Simulation summary

AuIn2 (P21/m) was studied in r2SCAN meta-GGA (remark: elastically unstable), where its stiffness coefficient c44 equals -12.1 GPa, its stiffness coefficient c55 equals 9.0 GPa, its stiffness coefficient c66 equals 5.3 GPa, its stiffness coefficient c15 equals 1.4 GPa, its stiffness coefficient c25 equals 1.4 GPa and its stiffness coefficient c35 equals 1.3 GPa.
S10 Ti5 V1 (P-1, No. 2) was studied in r2SCAN meta-GGA, where its largest spin magnetic moment in an atom-centered sphere equals 2.03 μ_B.
Within r2SCAN meta-GGA, Nb3S4 (C2/m) is found to have an avg. Bader charge (Nb) of 1.47 e and an avg. Bader charge (S) of -1.10 e.
Within r2SCAN meta-GGA, Ga1 Ir2 Sc4 Zn1 (R-3m, No. 166) is found to have a 3d orbital population per Sc atom (occupied states) of 1.9, a DOS-weighted average of E − EF over occupied Sc 3d states of -2.39 eV, a 5d orbital population per Ir atom (occupied states) of 8.1, a DOS-weighted average of E − EF over occupied Ir 5d states of -2.94 eV, a 3d orbital population per Zn atom (occupied states) of 9.9 and a DOS-weighted average of E − EF over occupied Zn 3d states of -7.57 eV.
BaV2As2 (I4/mmm) was studied in r2SCAN meta-GGA, where its E_f equals -0.88 eV per atom.
MgPdGa4 (Cmcm) was studied in r2SCAN meta-GGA, where its imaginary part of the interband dielectric function at 3 eV equals 13 and its imaginary part of the interband dielectric function at 5 eV equals 4.8.
Sr2EuReO6 (P21/c) was studied in r2SCAN meta-GGA, where its average volume per atom equals 14.3 Å^3/atom.
Within r2SCAN meta-GGA, Ag1 Ca1 Ge1 Ni1 (P4/nmm, No. 129) is found to have an average volume of calcium atoms by Bader partitioning of 14.2 Å³, an average volume of nickel atoms by Bader partitioning of 14.2 Å³, an average volume of silver atoms by Bader partitioning of 26.6 Å³ and an average volume of germanium atoms by Bader partitioning of 24.0 Å³.
Br4 K1 (P-1, No. 2) was studied in r2SCAN+rVV10 shifted to the HSE06 gap, where its calculated onset energy in excess of the band gap Eg equals 0.05 eV, its absorption threshold for vertical transitions at α = 10 μm⁻¹ equals 2.79 eV, its α at 589 nm (direct transitions only) equals 0.00 per μm and its η_max of an ideal 0.5 μm thick solar cell (direct transitions only) equals 8.0 %.
Ca2 Cl1 Mn1 O3 (P4/nmm, No. 129) was studied in r2SCAN+U+rVV10, where its valence-band hole effective mass within the ab plane equals 7.9 m0 and its m*h,∥c equals 10 m0.
Within HSE06 hybrid DFT, Cl9 Cs1 Mn3 Tl2 (R-3m, No. 166) is found to have a calculated band gap of 4.67 eV.
Within r2SCAN meta-GGA, RhPtAu2 (P4mm) is found to have a K0 of 192 GPa.